SevenNet-l3i5 (machine-learned potential) run on NaYIn₂I₆ (sodium yttrium indium iodide) [R3, #146] finished: lowest zone-center optical phonon frequency (negative if imaginary) = 21.29 cm⁻¹
r2SCAN run on ordered ZnSe₀.₂₅Te₀.₅S₀.₂₅ [Cm, #8], +0.8% uniaxial strain along [001] finished: CBM effective mass = 0.15 m0
PBEsol run on AuSnSb (gold tin antimonide) [P3m1, #156] (remark: without LO-TO splitting) finished: highest Γ-point phonon frequency = 132 cm⁻¹
r2SCAN run on Mo₄IrCoSi₂ (molybdenum iridium cobalt silicide) [P4̄m2, #115] finished: mass density = 10.28 g cm⁻³, average nearest-neighbor distance = 2.609 Å, unit-cell parameter a = 4.282 Å, unit-cell edge length c = 6.086 Å, average distance from the Mo site to the atoms in its nearest-neighbour shell = 2.773 Å
PBEsol run on Ta₃Co₅ intermetallic [Cmmm, #65], -3.6% uniaxial strain along [010] finished: volume per atom = 13 Å³ per atom
HSE06 run on ZrMnZn3Hg [R3m] finished: net spin moment = 0.3 μB/atom
r2SCAN run on Pb2SnMgTe4 [C2/m] (remark: doubtful: it includes the strain energy of another functional's geometry) finished: formation enthalpy = -0.5 eV per atom
r2SCAN run on ReSTe [F4̄3m, #216], +2% biaxial strain in the (111) plane finished: E_strain = 8.590 meV atom⁻¹, average in-plane stress (tensile positive) = 2.967 GPa
PET-OMAD-S (machine-learned potential) run on Sr2Zn3Al [P-6m2] finished: lowest zone-center optical phonon frequency (negative if imaginary) = 77.27 cm⁻¹
PET-OMAD-S (machine-learned potential) run on Sc5P4S [I4/mmm], at 6 GPa finished: volume per atom = 17 Å³ per atom
PBEsol run on ordered Hg₀.₈Zn₀.₂Se₀.₄Te₀.₆ [R3m, #160], +3% shear strain between [0001] and [1-100] finished: E_strain = 1.171 meV atom⁻¹, stress in shear = 0.404 GPa
HSE06 run on MnIrO₄ (manganese iridium oxide) [P2/m, #10], -1% biaxial strain in the (100) plane (remark: doubtful) finished: highest spin moment of any atom = 3.139 μ_B